Computed values

Task: estimate the HSE06 result for La3ZnCd2 in P4/mmm (on the lattice of La3ZnIn2).
Answer: near-Fermi-level density of states (DOS, window half-width ≈ 0.2 eV) 0.914 states/eV per atom

Q: What does LDA give for Cd3SeSn2Te4 in R-3m, #166 (remark: doubtful)?
A: The near-Fermi-level density of states (DOS, window half-width ≈ 0.2 eV) is 0.254 states/eV per atom.

Task: estimate the PBEsol+SOC result for Co3Fe2Ge in P-3m1, #164.
Answer: near-Fermi-level density of states (DOS, window half-width ≈ 0.2 eV) 0.905 states/eV per atom, largest local magnetic moment (spin contribution) 2.798 Bohr magnetons and largest absolute orbital contribution to an atom's magnetic moment 0.066 Bohr magnetons

Q: What does r²SCAN give for PtSc3Si2Y3 in P-62m, #189?
A: The near-Fermi-level density of states (DOS, window half-width ≈ 0.2 eV) is 1.369 states/eV per atom.

Task: estimate the r²SCAN result for SnSi3 in P-6m2 (+0.5% uniaxial strain along [0001]).
Answer: near-Fermi-level density of states (DOS, window half-width ≈ 0.2 eV) 0.097 states/eV per atom, ΔE vs. the undeformed cell 0.292 meV/atom and uniaxial stress σ (positive in tension) 0.835 GPa

Task: estimate the LDA (VWN)+SOC result for AuMgPdZr in F-43m, #216.
Answer: near-Fermi-level density of states (DOS, window half-width ≈ 0.2 eV) 0.691 states/eV per atom and ⟨v_F⟩ 4.549 10⁵ m/s

Q: What does WC give for VRu2 in Immm?
A: The near-Fermi-level density of states (DOS, window half-width ≈ 0.2 eV) is 1.401 states/eV per atom and the ⟨v_F⟩ is 3.329 10⁵ m/s.

Task: estimate the rMS-RPBEl result for Zr2InAlC in P4/mmm.
Answer: near-Fermi-level density of states (DOS, window half-width ≈ 0.2 eV) 0.631 states/eV per atom

Task: estimate the r2SCAN+SOC result for Mo4Cu3Pt in Cmm2 (on the lattice of Mo4Ir3Pt).
Answer: near-Fermi-level density of states (DOS, window half-width ≈ 0.2 eV) 0.625 states/eV per atom

Task: estimate the WC result for HgSnYb in P63mc, #186 (remark: doubtful).
Answer: near-Fermi-level density of states (DOS, window half-width ≈ 0.2 eV) 0.820 states/eV per atom

Q: What does r²SCAN give for NiP2Y in I-4m2, #119?
A: The near-Fermi-level density of states (DOS, window half-width ≈ 0.2 eV) is 0.310 states/eV per atom, the ⟨v_F⟩ is 6.227 10⁵ m/s, the directionally averaged bare plasma frequency is 4.492 eV, the ħω_p,ab is 4.435 eV, the Drude ħω_p (c-axis component) is 4.602 eV and the ρ × λ (directional average) is 15.94 10⁻¹⁶ Ω m².

Q: What does r²SCAN give for AlCu2Ti in P4/mmm, #123?
A: The near-Fermi-level density of states (DOS, window half-width ≈ 0.2 eV) is 0.766 states/eV per atom and the ⟨v_F⟩ is 3.520 10⁵ m/s.

Q: What does r2SCAN+rVV10 give for IrNiSr2 in R3m, #160?
A: The near-Fermi-level density of states (DOS, window half-width ≈ 0.2 eV) is 1.261 states/eV per atom and the ⟨v_F⟩ is 2.268 10⁵ m/s.

Task: estimate the revTPSS result for CHf2N3Ta2 in P4mm, #99.
Answer: near-Fermi-level density of states (DOS, window half-width ≈ 0.2 eV) 0.318 states/eV per atom

Task: estimate the WC result for As2ScV2Zr in I4mm, #107.
Answer: near-Fermi-level density of states (DOS, window half-width ≈ 0.2 eV) 0.441 states/eV per atom

Q: What does r²SCAN give for D019 Ni3Sn ((10-10)-plane biaxial strain: -0.8%)?
A: The near-Fermi-level density of states (DOS, window half-width ≈ 0.2 eV) is 0.558 states/eV per atom, the ΔE vs. the undeformed cell is 1.663 meV/atom and the average of the two in-plane principal stresses (tension taken as positive) is -2.723 GPa.

Task: estimate the r2SCAN+rVV10 result for Cu7Si in Fm-3m, #225.
Answer: near-Fermi-level density of states (DOS, window half-width ≈ 0.2 eV) 0.256 states/eV per atom

Q: What does GGA-PBEsol give for Ir3Rh in Pm-3m, #221?
A: The near-Fermi-level density of states (DOS, window half-width ≈ 0.2 eV) is 0.997 states/eV per atom and the ⟨v_F⟩ is 6.232 10⁵ m/s.

Task: estimate the HSE06 result for Cd4Li5 in P-3m1, #164 (lattice parameters set to Li5In4 values).
Answer: near-Fermi-level density of states (DOS, window half-width ≈ 0.2 eV) 0.337 states/eV per atom

Q: What does rVV10 give for GeS in Cmcm?
A: The near-Fermi-level density of states (DOS, window half-width ≈ 0.2 eV) is 0.112 states/eV per atom.

Q: What does AM05 give for Pd2SnTi in I4/mmm, #139?
A: The near-Fermi-level density of states (DOS, window half-width ≈ 0.2 eV) is 0.532 states/eV per atom and the ⟨v_F⟩ is 2.839 10⁵ m/s.

Q: What does HISS give for VTiCN in R3m (at 7.5 GPa)?
A: The near-Fermi-level density of states (DOS, window half-width ≈ 0.2 eV) is 0.273 states/eV per atom and the ⟨v_F⟩ is 6.191 10⁵ m/s.

Q: What does HSE06 give for C3TaZr2 in Immm, #71?
A: The near-Fermi-level density of states (DOS, window half-width ≈ 0.2 eV) is 0.193 states/eV per atom.

Q: What does r²SCAN give for Nb2PbC in P63/mmc?
A: The near-Fermi-level density of states (DOS, window half-width ≈ 0.2 eV) is 0.429 states/eV per atom.

Task: estimate the vdW-DF-C09 result for AlCo2Pt2 in C2/m, #12.
Answer: near-Fermi-level density of states (DOS, window half-width ≈ 0.2 eV) 0.967 states/eV per atom, spin polarisation near the Fermi level -51.08 % and largest local magnetic moment (spin contribution) 1.447 Bohr magnetons

Q: What does GGA-PBEsol give for FeSi-type MnSi ((001)-plane biaxial strain: +2.25%)?
A: The near-Fermi-level density of states (DOS, window half-width ≈ 0.2 eV) is 0.675 states/eV per atom, the spin polarisation near the Fermi level is -43.47 %, the largest local magnetic moment (spin contribution) is 0.984 Bohr magnetons, the ΔE vs. the undeformed cell is 15.86 meV/atom and the average of the two in-plane principal stresses (tension taken as positive) is 9.732 GPa.
When unstrained MnSi (cubic B20, P213) is measured, the ordered moment is 0.4 μB (for Mn, helimagnetic ordered state).

Q: What does HSE12s give for AgCaMg in I4mm, #107 (remark: doubtful)?
A: The near-Fermi-level density of states (DOS, window half-width ≈ 0.2 eV) is 0.516 states/eV per atom.

Task: estimate the rVV10 result for ClOYb in R-3m, #166 (external pressure of 6 GPa) (remark: 4f levels left out).
Answer: near-Fermi-level density of states (DOS, window half-width ≈ 0.2 eV) 3.797 states/eV per atom

Task: estimate the SG4 result for AgCuInSc in F-43m, #216 ((001)-plane biaxial strain: -2%).
Answer: near-Fermi-level density of states (DOS, window half-width ≈ 0.2 eV) 0.375 states/eV per atom, ⟨v_F⟩ 5.845 10⁵ m/s, ΔE vs. the undeformed cell 3.711 meV/atom and average of the two in-plane principal stresses (tension taken as positive) -1.421 GPa

Q: What does SCAN give for AuCu2In2 in P3m1, #156 (lattice parameters set to Ni2AuIn2 values)?
A: The near-Fermi-level density of states (DOS, window half-width ≈ 0.2 eV) is 0.233 states/eV per atom.

Q: What does HSE06 give for BCaNPt in P4/nmm, #129?
A: The near-Fermi-level density of states (DOS, window half-width ≈ 0.2 eV) is 0.101 states/eV per atom.

Q: What does GGA-PBEsol give for CuSi in Pm-3m?
A: The near-Fermi-level density of states (DOS, window half-width ≈ 0.2 eV) is 0.393 states/eV per atom and the ⟨v_F⟩ is 11.93 10⁵ m/s.